Computed values

## diamond-cubic Ge (space group Fd-3m), C on Ge's site next to N on Ge's site, at the measured lattice, charge 0, spin 1/2, about C3v symmetry, nucleus: Ge with 4 Ge at 2.44 to 2.50 Å, 3.88 Å from the atom with the most spin, mean of 6 alike
DD-PBE0 on HSE06 geometries results
remark: the isotropic part lacks core polarization
isotropic ⁷³Ge hyperfine coupling a: -3.22 MHz
axial ⁷³Ge hyperfine coupling b (A∥ = a + 2b): -0.49 MHz